Simulation summary

PBEsol gives YNiGa (space group P-6m2, hexagonal) a DOS near E_F (about ±0.2 eV) of 0.778 states/eV per atom, a mean Fermi velocity ⟨v_F⟩ of 4.366 10⁵ m/s, a shear modulus (VRH average) of 30.84 GPa, a Hill-averaged Young's modulus of 83.74 GPa, a C11 of 156.2 GPa and a C12 of 110.8 GPa.

HISS gives MnFe2Co3 (space group P4/mmm, tetragonal) (biaxially strained by +1.2% in the (110) plane) a DOS near E_F (about ±0.2 eV) of 0.220 states/eV per atom, a spin polarisation near the Fermi level of -15.25 %, a largest single-site spin moment (m_max) of 3.920 Bohr magnetons, an E_strained − E_unstrained of 2.781 meV per atom and a direction-averaged in-plane stress σ_ip (positive for tension) of 3.172 GPa.

rSCAN gives Hf4C3N (space group P4/mmm, tetragonal) a DOS near E_F (about ±0.2 eV) of 0.164 states/eV per atom.

r²SCAN gives Ga3AlBi3As (space group Pm, monoclinic) a DOS near E_F (about ±0.2 eV) of 0.056 states/eV per atom.

HSE06 gives CaPtAs (space group P-6m2, hexagonal) a DOS near E_F (about ±0.2 eV) of 0.357 states/eV per atom.

HSE06+D3(BJ) gives Si2TiS3Se3 (space group P3m1, trigonal) a DOS near E_F (about ±0.2 eV) of 0.043 states/eV per atom.

r2SCAN+rVV10 gives Sc2Zr2FeRuCo2 (space group I4mm, tetragonal) (biaxially strained by -1.2% in the (001) plane) a DOS near E_F (about ±0.2 eV) of 0.379 states/eV per atom, an E_strained − E_unstrained of 4.901 meV per atom and a direction-averaged in-plane stress σ_ip (positive for tension) of -4.195 GPa.

HSE06 predicts that VCrB2 (space group Amm2, orthorhombic) (under 2.5 GPa pressure) has a DOS near E_F (about ±0.2 eV) of 0.346 states/eV per atom and a mean Fermi velocity ⟨v_F⟩ of 4.993 10⁵ m/s.

LDA gives Mo4AlSiN2 (space group P-6m2, hexagonal) a DOS near E_F (about ±0.2 eV) of 0.935 states/eV per atom.

PBEsol gives YRuSi (space group P4/nmm, tetragonal) a DOS near E_F (about ±0.2 eV) of 0.669 states/eV per atom, a shear modulus (VRH average) of 62.69 GPa, a Hill-averaged Young's modulus of 158.8 GPa, a C11 of 219.3 GPa, a C12 of 76.18 GPa and a C13 of 72.84 GPa.

PBEsol predicts that LaMgAuAg (space group R3m) has a DOS near E_F (about ±0.2 eV) of 0.676 states/eV per atom, a mean Fermi velocity ⟨v_F⟩ of 5.010 10⁵ m/s, a shear modulus (VRH average) of 26.18 GPa, a Hill-averaged Young's modulus of 69.57 GPa, a C11 of 113.8 GPa and a C12 of 55.93 GPa.

HISS gives BaMgAlSn2 (space group I-4m2, tetragonal) (strained +2.25% in shear between [001] and [100]) a DOS near E_F (about ±0.2 eV) of 0.386 states/eV per atom, an E_strained − E_unstrained of 1.001 meV per atom and a τ_shear of 0.455 GPa.